DFT results

DFT-r2SCAN predicts that a Hf-for-Y substitution in C-type Y$_{2}$O$_{3}$ (Y sublattice position coordinated by 6 O atoms, mean separation 2.28 Å, total spin magnetization 0 μB (charge state +1), 1 μB (charge state 0), metastable state of the +1 defect) (remark: from an extrapolated curve; such values missed their lab check) has a relaxation energy in charge state 0, from the equilibrium geometry of charge state +1 of 1.19 eV and a S (q = 0, from the q = +1 geometry) of 33. DFT-r2SCAN gives Tc on Zr's site in monoclinic ZrO2 (space group P21/c) (net spin 2 μB at charge -3 and 1 μB at charge -4, in a metastable form at charge -4) (remark: one charge is never the lowest (negative U); the spin is unsure; one charge would lose its carrier to a band; such values missed their lab check) a relaxation energy in charge state -3, from the equilibrium geometry of charge state -4 of 1.26 eV, a S (q = -3, from the q = -4 geometry) of 42, a ħΩ (charge -3, -3/-4 configuration coordinate) of 25 meV and a ħΩ (charge -4, -3/-4 configuration coordinate) of 25 meV. DFT-HSE06 gives a Mg-for-Hf substitution neighboring an O vacancy defect in ordered Hf$_{0.5}$Zr$_{0.5}$O$_{2}$ (space group Pc, monoclinic) (O site, CN = 2 Hf + 2 Zr, ⟨d⟩ = 2.19 Å, M = 1 μB (q = -1) and 0 μB (q = -2), metastable geometry for q = -1) (remark: such values missed their lab check) a relaxation energy in charge state -1, from the equilibrium geometry of charge state -2 of 0.94 eV, a S (q = -1, from the q = -2 geometry) of 25, a ħΩ (charge -1, -1/-2 configuration coordinate) of 30 meV, a relaxation energy in charge state -2, from the equilibrium geometry of charge state -1 of 0.89 eV, a S (q = -2, from the q = -1 geometry) of 23 and a ħΩ (charge -2, -1/-2 configuration coordinate) of 30 meV. HISS predicts that a Ti-for-Al substitution neighboring H in an interstitial position in wurtzite AlN (μ$_{tot}$(q = 0) = 0 μB, μ$_{tot}$(q = -1) = 1 μB) (remark: such values missed their lab check) has a relaxation energy in charge state 0, from the equilibrium geometry of charge state -1 of 0.84 eV, a S (q = 0, from the q = -1 geometry) of 9.3, a ħΩ (charge 0, 0/-1 configuration coordinate) of 85 meV, a relaxation energy in charge state -1, from the equilibrium geometry of charge state 0 of 0.85 eV, a S (q = -1, from the q = 0 geometry) of 9.8 and a ħΩ (charge -1, 0/-1 configuration coordinate) of 81 meV.